With r2SCAN ΔSCF, we obtain for a H–Be defect pair (Hᵢ–Be_C) in diamond (carbon) (charge -1, atom: C with 1 H at 1.12 Å, 3 C at 1.52 to 1.53 Å and 1 Be at 1.87 Å, 1.1 Å from the defect) (remark: such values missed their lab check; one k-point can split like atoms by about 0.3 eV; it made C-H's shift too negative) a ΔBE(C 1s) vs. defect-free bulk of -1.34 eV.

Calculations on the reaction SiBrCl* → SiBr* + Cl* on Si-terminated ZrSi2(021) (axes c < a < b) with harmonic transition-state theory on optB88-vdW//rev-vdW-DF2 (remark: the same calculation in rev-vdW-DF2 missed its lab check on barriers; the saddle is mainly another motion than the bond's breaking) yield a log10(kf/s⁻¹) at 200 °C of 9.5, a log10(kf/s⁻¹) at 300 °C of 10.0, a log10(kf/s⁻¹) at 400 °C of 10.3 and a log10 of the backward rate constant in site⁻¹ s⁻¹ at 300 °C and unit coverages of 3.3.

With RPBE//r2SCAN+rVV10, we obtain for the reaction N-AlCl2* + NH3 + NH3 → N-AlCl(NH2)* + NH3·HCl (co-reactant's ligand exchange; following N-H* + AlCl3 → N-AlCl2* + HCl; the grafted Al is bonded to one N and two NH2 of the surface) on β-Si₃N₄(0001) terminated with 6.0 NH₂ and 6.0 NH groups per nm² (1.50 nm² supercell) (remark: not checked against measurements; other bonds change too) a product-complex energy relative to the separated reactants (products adsorbed, not yet desorbed) of 0.22 eV.

With DFT (r2SCAN), we obtain for a Ga atom (bonded to 4 O at 1.83 to 1.93 Å) in a-Ga-Zn-O (cation ratio Ga:Zn = 2:1) (pristine, quenched model 6) (remark: such values missed their lab check; a learned potential made the glass) a ⁷¹Ga C_Q of 19.5 MHz and a quadrupolar asymmetry of 0.56.

Calculations on an S atom (in COS; bonded to C) of reacted COS (inserted into a surface Si-Si bond) on Si(100)-(2×1), with one OH and one H on each dimer, and every OH on the same side of the row (coverage 0.85 per nm²) with r2SCAN on r2SCAN+rVV10 geometries (remark: the surface is metastable, as it has a lower form; other products may be lower) yield a Bader effective charge of sulfur in the ground state of 0.17 e.

Calculations on the reaction Rh(acac)(cod)* + O* → Rh(CH3C(O)CHC(CH2)O)(cod)* + OH* on Rh(211) precovered with 7.9 O per nm² (1.78 nm² cell, acac: acetylacetonate, cod: 1,5-cyclooctadiene) with rev-vdW-DF2 (remark: this method missed its lab check on clean surfaces' barriers; the surface itself rearranges; the layer rearranges into a higher form than its reference, and a lower one may exist; the barrier may be too high, as the path starts above the reactants' lowest state) yield an activation energy relative to the separately adsorbed reactants of 1.82 eV.

Calculations on the reaction Se-Se + CH3OH → Se-OCH3 + H-Se of one molecule with one Se-Se bond in non-crystalline GeSe₂ (one bond chosen as typical (2.35 Å), attacked Se coordinated by 1 Se and 1 Ge, leaving Se by 1 Se and 1 Ge, angle to the bond 97°) with r2SCAN on r2SCAN+rVV10 geometries (remark: barely checked against measurements; a learned potential made the glass; probably about 0.2 eV too low, to judge by coupled cluster on molecules; includes a lasting rearrangement of the glass) yield a relative TS energy ΔETS (w.r.t. the gas-phase reactant and guest-free glass) of 2.45 eV.

Calculations on a Zn atom (bonded to 4 O; 2.16 Å from the defect) at interstitial H (charge -1; as a hydroxyl; nearest metals Zn at 2.2 Å, Zn at 2.4 Å, Zn at 2.4 Å, Zn at 2.4 Å and Zn at 2.7 Å) in a-Ga-Zn-O (cation ratio Ga:Zn = 1:2) with DFT (r2SCAN) (remark: not checked against measurements; a learned potential made the glass; metals trap two of the electrons, and in HSE06 such forms are almost never as stable as charge +1; includes a lasting rearrangement of the glass; without the cell's charged background, about 0.2 eV higher per unit of positive charge; with the core hole its sign may differ) yield an initial-state Zn 1s core-level binding energy shift relative to the Zn average in the defect-free film of -0.13 eV and an initial-state Zn 1s core-level binding energy shift relative to the same atom in the defect-free structure of 0.36 eV.

Calculations on gaseous As(NEtMe)2(OH) (name: bis(ethylmethylamino)(hydroxy)arsine) with binary-encounter-Bethe (BEB) theory on G0W0 levels//ωB97X-D3(BJ) (remark: not checked against measurements) yield an incident electron energy at maximum ionization cross section of 74 eV.

With r2SCAN+rVV10, we obtain for an N atom (in C2H6N; bonded to 2 C, and to Ti of the surface) of the adsorbed product of the step ZrCp(NMe2)3 → Zr(C5H5)(NMe2)2* + NMe2* on clean (100) surface of TiN (θ = 0.86 nm⁻²) (remark: the program warned about the relaxation's electronic state; the product may have lower forms) a nitrogen–carbon bond length of 1.44 Å, a N–Ti bond length to the surface of 2.01 Å and a vertical position with respect to the top non-H surface atom prior to adsorption of 2.1 Å.

With DFT (r2SCAN), we obtain for S on N's site next to Sn on Ga's site in wurtzite GaN in P63mc (net spin 0 μB at charge +2 and 1 μB at charge +1, in a metastable form at charge +2) (remark: the pair isn't bound at some charges; such values missed their lab check) a reorganisation energy λ for q = +2, starting at the q = +1 equilibrium geometry of 0.78 eV, a Huang–Rhys factor in charge state +2, starting from the geometry of charge state +1 of 28, an accepting-mode phonon energy ħΩ for charge state +2, along the +2/+1 configuration coordinate of 24 meV, an accepting-mode phonon energy ħΩ for charge state +1, along the +2/+1 configuration coordinate of 21 meV and an emission FWHM at 0 K for hole capture in charge state +1 of 0.41 eV.

Calculations on a free-standing 0.99 nm diameter [110] nanowire of Co in Fm-3m (18 atoms per repeat) with RPBE on rescaled PBEsol geometries (remark: this method missed its lab check on elements' work functions) yield a work function of 4.32 eV.

With r2SCAN ΔSCF, we obtain for an O atom (neighbours Ga at 1.90 Å (which has 3 O), In at 2.10 Å (6 O), In at 2.17 Å (6 O); 2.13 Å from the defect) at an O vacancy (charge 0; the missing O was bonded to 1 In and 2 Ga; nearest metals Ga at 1.5 Å, Ga at 1.7 Å, In at 2.3 Å, In at 3.5 Å and In at 3.6 Å) in amorphous In-Ga oxide (In:Ga = 1:1) (remark: not checked against measurements; a learned potential made the glass) an O 1s BE shift vs. mean O BE of the defect-free film of -0.75 eV.

Calculations on gaseous SnMe(OMe)3 (name: trimethoxo(methyl)tin) with binary-encounter-Bethe (BEB) theory on G0W0 levels//ωB97X-D3(BJ) (remark: not checked against measurements) yield a Maxwellian EII rate coefficient at kT_e = 2 eV of 3.9e-16 m³/s, a Maxwellian EII rate coefficient at kT_e = 3 eV of 3.5e-15 m³/s, a Maxwellian EII rate coefficient at kT_e = 5 eV of 2.5e-14 m³/s and a Maxwellian EII rate coefficient at kT_e = 10 eV of 1.4e-13 m³/s.

With DFT (r2SCAN), we obtain for an O atom (bonded to 4 Zn; 3.71 Å from the defect) at two interstitial H from a split H2 (charge 0; as one H on metal and a hydroxyl; the metals nearest to either H are Zn at 1.6 Å, Zn at 1.7 Å, Zn at 2.5 Å, Zn at 2.5 Å and In at 2.7 Å) in a-In-Zn-O (cation ratio In:Zn = 1:3) (remark: such values missed their lab check; a learned potential made the glass; includes a lasting rearrangement of the glass) a ¹⁷O NMR quadrupolar coupling parameter C_Q of 2.31 MHz and a quadrupolar asymmetry of 0.76.

Calculations on the reaction Ir(hfac)(CO)2* → Ir(CF3C(O)CC(CF3)O)(CO)2* + H* on Ir(100) (hfac: hexafluoroacetylacetonate) with harmonic transition-state theory on RPBE//rev-vdW-DF2 (remark: it probably has a faster way to split) yield a log10(kf/s⁻¹) at 200 °C of 5.4, a log10(kf/s⁻¹) at 300 °C of 6.7, a log10(kf/s⁻¹) at 400 °C of 7.6, a log10 of the backward rate constant in site⁻¹ s⁻¹ at 300 °C and unit coverages of 3.3 and a log10 of the reactive sticking coefficient at 300 °C of -3.6.